Computed values

a Si dangling bond (backed by two O and one Si) near the interface of SiO2 on Si(001) (model 2), 0.9 Å into the amorphous SiO2 from interface 1 by HISS (remark: one site in one model; shallow levels aren't counted; the defect moves or rebonds away from this site) -> stable charge q for EV ≤ EF ≤ EC of Si 1 e